SG4 run on La2Cu2Au3 in C2/m, at 3 GPa finished: DOS within ~0.2 eV of EF = 0.598 states/eV per atom
GGA-PBEsol run on NaCd2InS4 in I-42m finished: calculated minimum direct band gap = 1.436 eV
WC run on CoAu5In2Bi2 in P3m1 (remark: doubtful: it includes the strain energy of another functional's geometry) finished: E_f = 0.1 eV per atom
r2SCAN+D3(BJ)-ATM+SOC run on TaPt2Se3Te3 in Cm (remark: doubtful: it includes the strain energy of another functional's geometry) finished: E_f = -0.4 eV per atom